Computed values

| crystal | space group | case | functional | remark | valence band maximum below the vacuum level [eV] | observed |
|---|---|---|---|---|---|---|
| MoSeTe | R3m | nanosheet, 2 layers thick | r2SCAN | doubtful | 4.2 | - |
| Hf₂SnS₆ | C2/m | nanosheet, 1L | HSE06@PBE | - | 7.1 | - |
| GaAl₃P₂Sb₂ (112̄0) surface | R3m | film thickness 6.2 Å | PBE | - | 5.1 | - |
| InGaNAs (112̄0) surface | R3m | film thickness 5.7 Å | PBE | - | 5.0 | - |
| WMoO₄ | - | Cr-for-Mo substitution in a sheet, substitution level 1/6 | PBEsol | doubtful | 6.5 | - |
| SnSi₂ (100) surface | I4̄m2 | 4.1 Å thick hydrogen-passivated film | PBE0@PBE | - | 5.5 | - |
| Zn₃S₂Se (100) surface | Imm2 | film thickness 3.8 Å | LDA | - | 6.1 | - |
| Al₄In₂Te₃Se₃ | - | nanosheet | r2SCAN | doubtful | 5.7 | - |
| Ga₄AlAs₅ (100) surface | Imm2 | film thickness 4.0 Å | HSE06@PBE | - | 5.7 | - |
| BiSb₃Se₃Te₃ | Cm | nanosheet, 2 layers thick | PBE+D3 | doubtful | 5.5 | - |
| alpha-cristobalite silicon(IV) oxide (001) surface | - | film thickness 7.0 Å | LDA | - | 8.3 | SiO2 (amorphous): ionisation energy = 9.4 eV |
| TlVC₂ (112̄0) surface | R3m | film thickness 3.5 Å | LDA | - | 4.1 | - |
| InSbSeTe₂ | R3m | nanosheet, 1L | HSE03 | doubtful | 5.0 | - |
| BiSbI₆ | R3 | nanosheet, 3 layers thick | HSE06@PBE | - | 6.5 | - |
| wurtzite cadmium(II) telluride (101̄0) surface | - | film thickness 12.1 Å | PBE | - | 5.3 | CdTe (F-43m): ionisation energy = 5.8 eV |
| HfRuTiN₃ (010) surface | Imm2 | film thickness 8.3 Å | PBEsol | - | 3.7 | - |
| InS (indium(II) sulfide) | - | nanosheet | PBEsol | - | 6.4 | - |
| CuPt-ordered Ga2AsSb | R3m | (11-20) surface, 6.3 Å film | PBE | - | 4.7 | - |
| rock-salt yttrium(III) nitride (001) surface | - | film thickness 9.7 Å | PBEsol | - | 3.2 | - |
| ZrV₂O₆H₂ | - | neutral H vacancy defect in a sheet, supercell size: 33 atoms | PBE | doubtful | 5.8 | - |
| YAgTe₂ (100) surface | P4̄2₁m | film thickness 3.5 Å | PBEsol | - | 5.0 | - |
| Cs₂PtCl₃I₃ (112̄0) surface | R3m | film thickness 16.1 Å | PBEsol | - | 5.7 | - |
| SnSeS (110) surface | Imma | film thickness 10.6 Å | PBEsol | - | 5.8 | - |
| Pb₃SSeTe (100) surface | I4mm | film thickness 4.4 Å | PBE | - | 4.8 | - |